Computed values

| formula | symmetry | system | theory | remark | result | expt. |
|---|---|---|---|---|---|---|
| InBBi2 | R3m | - | PET-OMat-S (machine-learned potential) | - | formation energy 0.6 eV per atom | - |
| rock salt SbY | - | - | CHGNet 0.3.0 (machine-learned potential) | - | shear modulus (Hill average) 10.94 GPa; Young's modulus (Hill average) 30.70 GPa; elastic constant C11 82.11 GPa; elastic constant C12 38.25 GPa; elastic constant C44 6.59 GPa; Poisson's ratio (Hill average) 0.403 | - |
| 1T-PtSe2 | P-3m1 | -0.75% biaxial strain in the (0001) plane | DFT (LDA) | without LO-TO splitting | highest zone-center phonon 223 cm⁻¹ | - |
| cubic BInLi3 | No. 221 | - | MACE-MPA-0 (machine-learned potential) | - | bulk modulus 29 GPa | - |
| GeSn3O8 | R3m | - | AM05 | - | volume 27 Å³ per atom | - |
| cubic Sn | No. 221 | at 1 GPa | DFT-PBE | - | lattice constant a 3.068 Å; density 6.826 g/cm³; mean distance to the nearest neighbour 3.068 Å; mean distance from the Sn site to its 6 nearest neighbours 3.068 Å | Sn (white tin, I41/amd) at ambient pressure: density 7.3 g/cm³ (293 K) |
| monoclinic HfN4Nb2V | No. 10 | - | DFT-PBE | - | volume 11 Å³ per atom | - |
| Pt8GeSi7 | Pm | -1% uniaxial strain along [001] | DFT-PBEsol | - | density of states within about 0.4 eV of the Fermi level 0.249 states/eV per atom; energy relative to the unstrained cell 0.990 meV/atom; uniaxial stress, positive in tension -2.073 GPa | - |
| half-Heusler NiSbV | - | - | DFT-PBE | - | magnetic moment 0.7 μB per atom | - |
| tetragonal Ba2FeMnO6 | No. 123 | -1.6% uniaxial strain along [100] | PET-OMat-S (machine-learned potential) | - | energy relative to the unstrained cell 1.678 meV/atom; uniaxial stress, positive in tension -2.584 GPa | - |
| monoclinic Si4Ti3Zr | No. 6 | -0.75% biaxial strain in the (001) plane | DFT-PBEsol | - | lattice constant a 5.019 Å; lattice constant b 3.633 Å; lattice constant c 6.640 Å; density 4.762 g/cm³; mean distance to the nearest neighbour 2.488 Å; shortest distance from Si to its first shell of neighbours 2.387 Å | - |
| trigonal GaInS6Sc2 | No. 164 | - | DFT-PBE | - | volume 23 Å³ per atom | - |